First-principles data

Cr3Si-type GeV$_3$, Re$_{Ge}$ center, site fraction 1/8 | TM (remark: doubtful: it includes the strain energy of another functional's geometry) | substitution energy 0.72 eV
Hf3PTe3 in P21/m, (010) surface, 7.6 Å film | PBEsol (remark: doubtful) | density of states within about 0.2 eV of the Fermi level 0.466 states/eV per atom
PbZrO3 in Imma, Nb substituting for Zr, 1 in 6 | PET-OMAD-S (machine-learned potential) | substitution energy 2.27 eV
Ba4HfSnRu2O12 in R-3m | r2SCAN | formation energy -2.55 eV/atom